Mo6W3V2Nb [Cmmm] by r2SCAN meta-GGA -> calculated band gap 0.00 eV
ordered Eu2NBr0.5Cl0.5 [P-6m2] by HSE06 hybrid DFT -> calculated band gap 0.75 eV
SnInSc4C2 [P-6m2] by r2SCAN meta-GGA -> calculated band gap 0.00 eV
Nb2CSb2 [R-3m] by HSE06 hybrid DFT -> calculated band gap 0.00 eV
UAc2RbS6 [R3] by r2SCAN+rVV10 -> calculated band gap 1.40 eV
In2ZrS3 [P21/m] by HSE06 hybrid DFT -> calculated band gap 0.30 eV
CsCdSb [P4/nmm] by HSE06 hybrid DFT -> calculated band gap 0.00 eV
Mo2(PO4)3 [P-1] by HSE06 hybrid DFT -> calculated band gap 1.68 eV
C5H9Al3FN2O12P3 [P-1] by HSE06 hybrid DFT -> calculated band gap 5.85 eV
BaHfAs2O8 [P-3] by HSE06 hybrid DFT -> calculated band gap 6.12 eV
BiAsSe3 [P21/m] by HSE06 hybrid DFT -> calculated band gap 0.74 eV
SnUBr6 [P-1] by HSE06 hybrid DFT -> calculated band gap 2.65 eV
NbLaBa2O6 [Fm-3m] by HSE06 hybrid DFT -> calculated band gap 4.53 eV
Ba2Ca3Zn2 [Cmmm] by r2SCAN meta-GGA -> calculated band gap 0.00 eV
C11H15N5O6 [P21] by HSE06 hybrid DFT -> calculated band gap 2.85 eV
VPrO3 [P21/c] by HSE06 hybrid DFT (remark: 4f levels left out) -> calculated band gap 2.87 eV